Simulation summary

When a sheet of CdHgZn2Cl8 is calculated with HSE03 (remark: doubtful: it includes the strain energy of another functional's geometry), the energy of mixing from CdZnCl4 and HgZnCl4 as such sheets is 0.604 meV/atom.